First-principles data

1. monoclinic ScBO3 [P21/c], temperature: 300: r²SCAN four-phonon scattering rate of heat-carrying phonons normalized to their total rate at 300 K (Boltzmann equation, r2SCAN functional) 16.2 %, phonon mean free path at 50% cumulative lattice thermal conductivity at 300 K (BTE, r2SCAN) 4.2 nm
2. SrCdO2 [R-3m]: r²SCAN incompressibility 116 GPa